DFT results

Within DFT-PBEsol, the band of the Si-H stretch of SiH2 bonded to C and Si (2 modes per cell) at the reacting site after the step SiH3CH3(g) → SiH2CH3* + H* (at the two atoms of one dimer (bare Si and bare Si)) on clean, 2×1-reconstructed (001) face of silicon (computational cell 2.4 nm² in area) (remark: not checked against measurements; the product may have lower forms; rough, from few k-points) is found to have an I_IR per cell (in-plane, x + y) of 260 km/mol. Within DFT-PBEsol, the band of the antisymmetric deformation of CH3 bonded to N (8 modes per cell) at the reacting site before the step O-Hf(C5H5)(NMe2)2* → O-HfH(C5H5)(NMe2)* + MeN=CH2 (earlier: HfCp(NMe2)3 binds at O-H and loses NMe2 as HNMe2) on α-cristobalite SiO2(101) with 4.9 single silanols per nm² (1.6 nm² cell) (remark: not checked against measurements) is found to have a per-cell infrared absorption intensity for light polarized normal to the surface of 43 km/mol.